r2SCAN predicts that a nitrogen substitutional on oxygen neighboring a vacancy on the oxygen sublattice (N_O–V_O) in m-hafnium oxide (at O sites with 3 Hf neighbors (average 2.08 Å) and 3 Hf neighbors (average 2.08 Å), spin moment 0 μB in the +3 charge state and 1 μB in the +2 charge state, with the +3 charge state in a metastable structure) (remark: one charge is never the lowest (negative U); one vibration describes it poorly; such values missed their lab check) has an effective vibrational energy ħΩ of the charge +3 state along the +3/+2 configuration coordinate of 54 meV, a Huang–Rhys factor in charge state +2, starting from the geometry of charge state +3 of 99 and an effective vibrational energy ħΩ of the charge +2 state along the +3/+2 configuration coordinate of 35 meV.